At the PBEsol level, Mg3HgZn4Se8 (space group P3m1) shows a second-order elastic constant C13 of 36.96 GPa, a second-order elastic constant C33 of 97.85 GPa, a second-order elastic constant C44 of 15.38 GPa, a ν (Hill average) of 0.345, a speed of sound (longitudinal, polycrystalline) of 4.029 km s⁻¹ and a vt (polycrystal) of 1.958 km s⁻¹. At the r2SCAN level, Hf2CN4 (space group P-3m1) shows a second-order elastic constant C13 of 118.8 GPa, a second-order elastic constant C33 of 356.0 GPa, a second-order elastic constant C44 of 13.53 GPa, a ν (Hill average) of 0.418, a speed of sound (longitudinal, polycrystalline) of 5.234 km s⁻¹ and a vt (polycrystal) of 1.966 km s⁻¹. At the PBEsol level, NbRuAl2 (space group P4/mmm) shows a second-order elastic constant C13 of 130.1 GPa, a second-order elastic constant C33 of 245.8 GPa, a second-order elastic constant C44 of 122.2 GPa, an orientationally averaged unscreened plasma frequency of 5.467 eV, a ħω_p,ab of 5.483 eV and an unscreened plasma frequency along c of 5.436 eV. At the r2SCAN level, RbYIn2I6 (space group R3) shows a second-order elastic constant C13 of 9.02 GPa, a second-order elastic constant C33 of 10.87 GPa, a second-order elastic constant C44 of 4.60 GPa, a ν (Hill average) of 0.421, a speed of sound (longitudinal, polycrystalline) of 1.814 km s⁻¹ and a vt (polycrystal) of 0.671 km s⁻¹. At the PBEsol level, PtAg2In (space group I-4m2) (remark: doubtful: it relaxed to a cell whose proportions differ from the given one's by over 8%) shows a second-order elastic constant C13 of 137.6 GPa, a second-order elastic constant C33 of 164.5 GPa, a second-order elastic constant C44 of 58.19 GPa, an orientationally averaged unscreened plasma frequency of 7.384 eV, a ħω_p,ab of 6.872 eV and an unscreened plasma frequency along c of 8.314 eV. At the BEEF-vdW level, Rb2AuBr (space group P4/mmm) shows a second-order elastic constant C13 of 5.28 GPa, a second-order elastic constant C33 of 27.58 GPa, a second-order elastic constant C44 of 5.80 GPa, a ν (Hill average) of 0.251, a speed of sound (longitudinal, polycrystalline) of 2.162 km s⁻¹ and a vt (polycrystal) of 1.247 km s⁻¹. According to PBEsol, YScSe2 (space group R-3m) has a second-order elastic constant C13 of 77.06 GPa, a second-order elastic constant C33 of 113.0 GPa, a second-order elastic constant C44 of 71.62 GPa, an orientationally averaged unscreened plasma frequency of 5.819 eV, a ħω_p,ab of 5.769 eV and an unscreened plasma frequency along c of 5.920 eV. According to HSE12s, ScAg2GaS4 (space group I-4) has a second-order elastic constant C13 of 54.01 GPa, a second-order elastic constant C33 of 76.03 GPa, a second-order elastic constant C44 of 20.19 GPa, a ν (Hill average) of 0.379, a speed of sound (longitudinal, polycrystalline) of 4.439 km s⁻¹ and a vt (polycrystal) of 1.960 km s⁻¹. At the PBEsol level, NaLiSe (space group P42/mmc) shows a second-order elastic constant C13 of 17.59 GPa, a second-order elastic constant C33 of 53.94 GPa, a second-order elastic constant C44 of 8.86 GPa, a ν (Hill average) of 0.302, a speed of sound (longitudinal, polycrystalline) of 4.204 km s⁻¹ and a vt (polycrystal) of 2.238 km s⁻¹. According to vdW-DF-cx, LaPdSi (space group P-6m2) (remark: doubtful: it relaxed to a cell whose proportions differ from the given one's by over 8%) has a second-order elastic constant C13 of 80.17 GPa, a second-order elastic constant C33 of 74.46 GPa, a second-order elastic constant C44 of 28.93 GPa, a ν (Hill average) of 0.376, a speed of sound (longitudinal, polycrystalline) of 4.113 km s⁻¹ and a vt (polycrystal) of 1.834 km s⁻¹. According to PBEsol, LaYPd2 (space group P4/mmm) has a second-order elastic constant C13 of 69.01 GPa, a second-order elastic constant C33 of 130.8 GPa, a second-order elastic constant C44 of 17.42 GPa, an orientationally averaged unscreened plasma frequency of 5.519 eV, a ħω_p,ab of 5.662 eV and an unscreened plasma frequency along c of 5.222 eV. At the vdW-DF2 level, SnZnSe2 (space group R3m) shows a second-order elastic constant C13 of 8.37 GPa, a second-order elastic constant C33 of 19.95 GPa, a second-order elastic constant C44 of 4.02 GPa and a ν (Hill average) of 0.296. At the PBEsol level, LiInRuH6 (space group P312) shows a second-order elastic constant C13 of 8.17 GPa, a second-order elastic constant C33 of 49.73 GPa, a second-order elastic constant C44 of 2.47 GPa and a ν (Hill average) of 0.377. According to rVV10, CaMgAsI (space group R-3m) has a second-order elastic constant C13 of 13.07 GPa, a second-order elastic constant C33 of 39.64 GPa, a second-order elastic constant C44 of 10.17 GPa and a ν (Hill average) of 0.267. At the r2SCAN level, NbCu (space group P4/mmm) shows a second-order elastic constant C13 of 136.7 GPa, a second-order elastic constant C33 of 248.5 GPa, a second-order elastic constant C44 of 105.9 GPa, a ν (Hill average) of 0.358, a speed of sound (longitudinal, polycrystalline) of 5.295 km s⁻¹ and a vt (polycrystal) of 2.490 km s⁻¹. At the PBEsol level, Ba4N2HI (space group R-3m) shows a second-order elastic constant C13 of 22.65 GPa, a second-order elastic constant C33 of 62.84 GPa, a second-order elastic constant C44 of 19.79 GPa, a ν (Hill average) of 0.283, a speed of sound (longitudinal, polycrystalline) of 3.399 km s⁻¹ and a vt (polycrystal) of 1.871 km s⁻¹. At the PBEsol level, BeHg2Zn2Se5 (space group I-4m2) shows a second-order elastic constant C13 of 52.14 GPa, a second-order elastic constant C33 of 85.90 GPa, a second-order elastic constant C44 of 31.83 GPa, a ν (Hill average) of 0.330, a speed of sound (longitudinal, polycrystalline) of 3.753 km s⁻¹ and a vt (polycrystal) of 1.892 km s⁻¹. At the optB88-vdW level, PtZn3 (space group P-6m2) shows a second-order elastic constant C13 of 83.88 GPa, a second-order elastic constant C33 of 169.8 GPa, a second-order elastic constant C44 of 29.35 GPa, a ν (Hill average) of 0.370, a speed of sound (longitudinal, polycrystalline) of 3.629 km s⁻¹ and a vt (polycrystal) of 1.649 km s⁻¹. According to PBEsol, SrCu2Zn (space group R-3m) has a second-order elastic constant C13 of 20.00 GPa, a second-order elastic constant C33 of 82.59 GPa, a second-order elastic constant C44 of 13.23 GPa, an orientationally averaged unscreened plasma frequency of 6.113 eV, a ħω_p,ab of 6.950 eV and an unscreened plasma frequency along c of 3.938 eV. At the PBEsol level, YPdAuAg (space group I-4m2) shows a second-order elastic constant C13 of 106.6 GPa, a second-order elastic constant C33 of 183.4 GPa, a second-order elastic constant C44 of 57.20 GPa, an orientationally averaged unscreened plasma frequency of 4.551 eV, a ħω_p,ab of 4.762 eV and an unscreened plasma frequency along c of 4.098 eV. At the vdW-DF2 level, Pb2NH (space group P-3m1) shows a second-order elastic constant C13 of 19.24 GPa, a second-order elastic constant C33 of 65.97 GPa, a second-order elastic constant C44 of 5.88 GPa, a ν (Hill average) of 0.396, a speed of sound (longitudinal, polycrystalline) of 2.494 km s⁻¹ and a vt (polycrystal) of 1.036 km s⁻¹. According to PBEsol, ordered Ga0.4Al0.6N (space group R3m) has a second-order elastic constant C13 of 84.38 GPa, a second-order elastic constant C33 of 420.0 GPa, a second-order elastic constant C44 of 97.07 GPa, a ν (Hill average) of 0.258, a theoretical Vickers hardness (Hv, empirical model) of 17.12 GPa and a speed of sound (longitudinal, polycrystalline) of 8.842 km s⁻¹. At the PBEsol level, ordered AlAs0.2Sb0.8 (space group I-4m2) shows a second-order elastic constant C13 of 42.80 GPa, a second-order elastic constant C33 of 83.25 GPa, a second-order elastic constant C44 of 38.51 GPa, a ν (Hill average) of 0.273, a theoretical Vickers hardness (Hv, empirical model) of 4.572 GPa and a speed of sound (longitudinal, polycrystalline) of 4.845 km s⁻¹. At the HISS level, ordered ZrIn0.5Ga0.5 (space group P4/mmm) shows a second-order elastic constant C13 of 69.74 GPa, a second-order elastic constant C33 of 189.1 GPa, a second-order elastic constant C44 of 89.92 GPa, a ν (Hill average) of 0.260, a speed of sound (longitudinal, polycrystalline) of 5.093 km s⁻¹ and a vt (polycrystal) of 2.902 km s⁻¹. At the PBEsol level, La3YS6 (space group P3m1) shows a second-order elastic constant C13 of 54.27 GPa, a second-order elastic constant C33 of 59.75 GPa, a second-order elastic constant C44 of 41.89 GPa, a ν (Hill average) of 0.356, a speed of sound (longitudinal, polycrystalline) of 4.407 km s⁻¹ and a vt (polycrystal) of 2.081 km s⁻¹. According to PBEsol, NaAlS2 (space group I-42d) has a second-order elastic constant C13 of 32.20 GPa, a second-order elastic constant C33 of 29.94 GPa, a second-order elastic constant C44 of 22.25 GPa, a ν (Hill average) of 0.352, a speed of sound (longitudinal, polycrystalline) of 4.929 km s⁻¹ and a vt (polycrystal) of 2.355 km s⁻¹. According to PBEsol, MgZn2SeTe2 (space group P3m1) has a second-order elastic constant C13 of 29.98 GPa, a second-order elastic constant C33 of 90.24 GPa, a second-order elastic constant C44 of 13.79 GPa, a ν (Hill average) of 0.329, a speed of sound (longitudinal, polycrystalline) of 3.819 km s⁻¹ and a vt (polycrystal) of 1.930 km s⁻¹. According to WC, Sr2PdPt (space group R3m) has a second-order elastic constant C13 of 14.21 GPa, a second-order elastic constant C33 of 32.93 GPa, a second-order elastic constant C44 of 3.29 GPa, a ν (Hill average) of 0.383, a speed of sound (longitudinal, polycrystalline) of 2.720 km s⁻¹ and a vt (polycrystal) of 1.183 km s⁻¹. According to SG4, ordered Ba0.25Ca0.75Se (space group P4/mmm) has a second-order elastic constant C13 of 16.33 GPa, a second-order elastic constant C33 of 110.0 GPa, a second-order elastic constant C44 of 20.98 GPa, a ν (Hill average) of 0.247, a speed of sound (longitudinal, polycrystalline) of 4.497 km s⁻¹ and a vt (polycrystal) of 2.608 km s⁻¹. At the HSE06 level, Sc4IrAu (space group P4/mmm) shows a second-order elastic constant C13 of 68.03 GPa, a second-order elastic constant C33 of 107.6 GPa, a second-order elastic constant C44 of 61.38 GPa, a largest atomic spin magnetic moment of 0.265 Bohr magnetons, a ν (Hill average) of 0.303 and a speed of sound (longitudinal, polycrystalline) of 4.275 km s⁻¹. According to PBEsol, Ni2CuSi (space group I4/mmm) has a second-order elastic constant C13 of 202.4 GPa, a second-order elastic constant C33 of 258.2 GPa, a second-order elastic constant C44 of 115.1 GPa, a ν (Hill average) of 0.358, a speed of sound (longitudinal, polycrystalline) of 6.182 km s⁻¹ and a vt (polycrystal) of 2.907 km s⁻¹. According to LDA, CsLaIn2I6 (space group R3) has a second-order elastic constant C13 of 9.98 GPa, a second-order elastic constant C33 of 12.61 GPa, a second-order elastic constant C44 of 4.25 GPa and a ν (Hill average) of 0.433.